{"compound": "cubic MnZrF6", "space_group": "Fm-3m, no. 225", "system": "(001) plane strained biaxially by +1%", "method": "GGA-PBEsol", "remark": "without LO-TO splitting", "highest zone-center phonon [cm⁻¹]": 617}
{"compound": "ZrPd2", "space_group": "I4/mmm, no. 139", "method": "WC", "remark": "without LO-TO splitting", "highest zone-center phonon [cm⁻¹]": 181}
{"compound": "GePTe3", "space_group": "R-3", "system": "+3% biaxial strain in the (0001) plane, other dimensions held", "method": "vdW-DF3-opt2", "remark": "without LO-TO splitting", "highest zone-center phonon [cm⁻¹]": 277}
{"compound": "SnHfGe2", "space_group": "P3m1", "method": "PET-OMat-S (machine-learned potential)", "remark": "without LO-TO splitting", "highest zone-center phonon [cm⁻¹]": 220}
{"compound": "Ag2ZnSnS4", "space_group": "I-42m", "system": "+1.5% biaxial strain in the (001) plane, other dimensions held", "method": "PET-OMAD-S (machine-learned potential)", "remark": "without LO-TO splitting", "highest zone-center phonon [cm⁻¹]": 314}
{"compound": "TlMgAlI2Br4", "space_group": "C2, no. 5", "method": "GGA-PBEsol", "remark": "without LO-TO splitting", "highest zone-center phonon [cm⁻¹]": 310}
{"compound": "CaMgAl", "space_group": "P-62m, no. 189", "method": "PET-OMat-S (machine-learned potential)", "remark": "without LO-TO splitting", "highest zone-center phonon [cm⁻¹]": 252}
{"compound": "RbNaHgF6", "space_group": "P312", "method": "PET-MAD-S 1.6 (machine-learned potential)", "remark": "without LO-TO splitting", "highest zone-center phonon [cm⁻¹]": 453}
{"compound": "WC-type MoN", "space_group": "P-6m2, no. 187", "system": "[11-20], [0001] shear strain component = +2.4%", "method": "r2SCAN meta-GGA", "remark": "without LO-TO splitting", "highest zone-center phonon [cm⁻¹]": 533}
{"compound": "ScAl2B2N5", "space_group": "Imm2", "system": "on the lattice of GaAl2B2N5", "method": "r2SCAN meta-GGA", "remark": "without LO-TO splitting", "highest zone-center phonon [cm⁻¹]": 993}
{"compound": "CrB-type ScSi", "system": "uniaxial [010] strain of -2%", "method": "HISS", "remark": "without LO-TO splitting", "highest zone-center phonon [cm⁻¹]": 419}
{"compound": "SnB2TiSe6", "space_group": "R-3, no. 148", "method": "SOGGA", "remark": "without LO-TO splitting", "highest zone-center phonon [cm⁻¹]": 715}
{"compound": "Pb5HgTe6", "space_group": "C2/m, no. 12", "method": "PET-MAD-S 1.6 (machine-learned potential)", "remark": "without LO-TO splitting", "highest zone-center phonon [cm⁻¹]": 108}
{"compound": "RbK4AgSb2", "space_group": "R-3m, no. 166", "method": "HSE06 hybrid DFT", "remark": "without LO-TO splitting", "highest zone-center phonon [cm⁻¹]": 182}
{"compound": "La2MnCoSi6", "space_group": "Amm2", "method": "r2SCAN meta-GGA", "remark": "without LO-TO splitting", "highest zone-center phonon [cm⁻¹]": 389}
{"compound": "MnAu5", "space_group": "Cmmm, no. 65", "method": "PET-OMat-S (machine-learned potential)", "remark": "without LO-TO splitting", "highest zone-center phonon [cm⁻¹]": 158}
{"compound": "gray As", "system": "-3% [11-20] uniaxial strain, lateral dimensions fixed", "experimental value": "unstrained As (R-3m): highest zone-centre phonon = 257 cm⁻¹ (A1g mode, crystalline arsenic, Raman)", "method": "rVV10", "remark": "without LO-TO splitting", "highest zone-center phonon [cm⁻¹]": 253}
{"compound": "SnGeSiO6", "space_group": "P312", "system": "-4.5% biaxial strain in the (0001) plane, other dimensions held", "method": "r2SCAN meta-GGA", "remark": "without LO-TO splitting", "highest zone-center phonon [cm⁻¹]": 893}
{"compound": "tetragonal YC2", "space_group": "I4/mmm, no. 139", "system": "uniaxial [110] strain of +1%", "method": "HISS", "remark": "without LO-TO splitting", "highest zone-center phonon [cm⁻¹]": 1780}
{"compound": "InSnSb", "space_group": "P3m1", "system": "+0.75% uniaxial strain along [0001]", "method": "r2SCAN meta-GGA", "remark": "without LO-TO splitting", "highest zone-center phonon [cm⁻¹]": 126}
{"compound": "purple plague (AuAl2)", "space_group": "Fm-3m, no. 225", "method": "PET-OMat-S (machine-learned potential)", "remark": "without LO-TO splitting", "highest zone-center phonon [cm⁻¹]": 231}
{"compound": "BaO3", "space_group": "Aea2, no. 41", "system": "at 7.5 GPa", "method": "r2SCAN meta-GGA", "remark": "without LO-TO splitting", "highest zone-center phonon [cm⁻¹]": 948}
{"compound": "VMoSSe3", "space_group": "P3m1, no. 156", "method": "rVV10", "remark": "without LO-TO splitting", "highest zone-center phonon [cm⁻¹]": 403}
{"compound": "Ti4AlSiC2", "space_group": "P-6m2, no. 187", "method": "MACE-MPA-0 (machine-learned potential)", "remark": "without LO-TO splitting", "highest zone-center phonon [cm⁻¹]": 572}